First-principles data

compound  system  method  remark  length of the shortest aluminum–oxygen bond [Å]  max. Al-O bond distance [Å]
Al$_{2}$O$_{3}$(0001) (α phase, clean surface)  surface Al atom (bonded to 6 O; 0.7 Å below the adsorbate-free surface's top heavy atom) beside the adsorbed product of the step SiMe3(NMe2) → SiMe3* + NMe2*, coverage 0.73 × 10¹⁴ cm⁻²  r2SCAN+rVV10  the product may have lower forms  1.73  2.12